DFT results

We ran DFT (PBEsol) on YScV₂O₈ (I4̄m2) and found that its polycrystalline transverse sound velocity is 3.583 km/s and its ΘD (elastic) is 517.4 K.
When SrLaCu2Sb2 (P-3m1) is calculated with DFT (PBEsol), the incompressibility is 65 GPa.
We ran DFT (LDA) on WSSe (R3m) (+1% biaxial strain in the (0001) plane) and found that its E(ε) − E(0) is 2.962 meV atom⁻¹ and its average of the two in-plane principal stresses (tension taken as positive) is 2.692 GPa.
We ran DFT (PBEsol) on ScSbO₄ (I4₁/a) and found that its hole effective mass (harmonic mean over directions) is 2.383 m₀.